Simulation summary

(10-13) grain boundary in Ru, second form, with S in hole 1 and S for its tight atom by r2SCAN (CP2K, on a learned potential's structure) -> specific resistance 0.8041 fΩ m²
(202̄1) grain boundary in ruthenium with carbon occupying interstitial position 1 by LDA (CP2K, unrelaxed, minimal basis) -> specific resistance 0.3877 fΩ m²